Calculated properties

DD-r2SCANH with spin-orbit coupling gives ZnAlIrO₄ (Imma) a calculated energy gap of 3.28 eV. Boltzmann equation in r2SCAN gives FeRuP₈ (C2) (temperature: 300) an average κ_L (r2SCAN, 300 K) of 28.2 W/m·K, a smallest principal value of the lattice thermal conductivity tensor at 300 K from the Boltzmann transport equation with r²SCAN of 22.55 W/m·K, a r2SCAN Boltzmann-transport lattice thermal conductivity anisotropy (highest/lowest direction) at 300 K of 1.49, a ⟨Γ/ω⟩ (phonon BTE, r2SCAN, 300 K) of 0.27 % and a wave-like tunneling fraction of the lattice thermal conductivity at 300 K from the Boltzmann transport equation with r2SCAN of 0.28 %. r2SCAN+rVV10 predicts that Li₂CdSnS₄ (Pmn2₁) (non-spin-polarized) has a shear modulus of 16 GPa and a Young's modulus of elasticity of 42.5 GPa. AMSET (on r2SCAN's bands) predicts that ZnBeO2 (Pna21) (wavelength: 193, thickness: 1200, diameter: 40, bias: 3, gap: HSE06, bands: semilocal) has a μ_e in the photodiode of 172.0 cm²/Vs and a mobility μ_p of holes in the photodiode material of 7.8 cm²/Vs. DFT-HSE06 predicts that type-II clathrate Ge (non-spin-polarized) has a calculated energy gap of 1.40 eV. DFT-r2SCAN gives Sc₂ZrN₃(101̄2) (P3̄m1) a specific surface energy of 1.47 J/m^2. Boltzmann equation in r2SCAN gives CrTi₃(PO₄)₆ (R3) a wave-like tunneling fraction of the lattice thermal conductivity at 300 K from the Boltzmann transport equation with r2SCAN of 65.36 %, a r2SCAN anisotropy ratio (max/min) of the lattice thermal conductivity κ_L at 300 K of 1.1, a κ_lat along the lowest-conductivity axis (T = 300 K, r²SCAN) of 1.32 W/m·K, a mean phonon Γ/ω (r2SCAN, 300 K) of 6.2 % and a κ_l,avg (300 K, phonon BTE, r2SCAN) of 1.37 W/m·K. r2SCAN+U gives Pb2MoO4 (P21/c) a bulk elastic modulus of 51 GPa. full matrix elements in PBEsol, on HSE06's bands gives LiAlSi₃C₄ (Pmn2₁) (carriers: holes) a full-matrix-element hole mobility of 260 cm²/Vs. r2SCAN+rVV10 predicts that Ta₄SiAs₃ (Pmm2) has a magnetization M of 0.00 Bohr magnetons per atom. DFT-r2SCAN gives CuBe7Al (I41md) a volume of 9.1 Å3/atom. DFT-r2SCAN gives NiCd2 (Cmcm) a magnetization M of 0.00 Bohr magnetons per atom.